Simulation summary

formula	space group	method	strongest infrared line [cm-1]	strongest infrared line's intensity [km/mol]	total infrared intensity [km/mol]	highest polar longitudinal frequency [cm-1]
HgZn3S4	Pmn21	r2SCAN meta-GGA	245	700	2294	340
MgSc2Te4	#227	r2SCAN+rVV10 and r2SCAN	174	2004	3186	276
AgCuGa2O4	P-6m2	r2SCAN meta-GGA	372	2002	4382	758
Sr3MgCoO6	#15	r2SCAN+U and HSE06	372	1193	6825	639
SrZnAsF	#129	r2SCAN meta-GGA	150	465	1259	373
Sr2MnMoO6	#14	r2SCAN+U and HSE06	560	1524	12301	740
BaMgTe2O7	Ama2	r2SCAN meta-GGA	418	980	7430	813
BaSrZnN2	#107	r2SCAN meta-GGA	235	1220	4539	761
BaCaZnSe3	#63	r2SCAN+rVV10 and r2SCAN	146	215	1245	260
Ca4ZrTi3Si4O20	#2	r2SCAN meta-GGA	472	7209	41700	1020
Sr3GaN3	#176	r2SCAN meta-GGA	379	2531	5767	615
SrCuScSe2S	Cmcm	r2SCAN meta-GGA	168	689	2361	309
ZnPdF6	#148	r2SCAN meta-GGA	575	999	2052	646
Ag2SO4 (disilver sulfate)	#121	r2SCAN meta-GGA	1054	1915	3460	1125
Ge2ON2	#36	r2SCAN meta-GGA	761	1237	4421	961
alpha-osmium tetraphosphide	-	r2SCAN meta-GGA	235	297	1334	523
Ba3Rh2O9	R-3c	r2SCAN and HSE06	662	2781	8392	727
In2P2O7	#14	r2SCAN meta-GGA	1161	1353	7918	1254
Ga4V2O9	#165	r2SCAN+U and HSE06	472	2878	13450	727
InVF4	C2/c	r2SCAN+U and HSE06	489	651	2553	631
Na3MoCl6	P-31c	r2SCAN+U+rVV10 and HSE06	287	453	1273	325
AgCuAl2S4	I-42m	r2SCAN meta-GGA	411	1298	2757	495
CaLa2HfO6	#146	r2SCAN meta-GGA	309	4401	9415	669
MgCdS2	#33	r2SCAN meta-GGA	324	194	1308	397
Be2Si2AsP3	#5	r2SCAN meta-GGA	560	615	2386	606
talc (Mg3Si4O10(OH)2)	#2	r2SCAN+rVV10 and r2SCAN	1026	2603	13409	3823
Cu2Al2Te3Se	C2	r2SCAN+rVV10 and r2SCAN	328	462	1683	352
Co2AlO4	#74	r2SCAN+U and HSE06	529	808	4244	764
inverse spinel CuGa2O4	Imma	r2SCAN and HSE06	404	986	4285	722
AuAsO4	#82	r2SCAN meta-GGA	746	2558	3765	855
Pt2SeS	P-4m2	r2SCAN meta-GGA	100	58.4	116	428
Ba2InGaO5	#74	r2SCAN meta-GGA	238	963	5981	796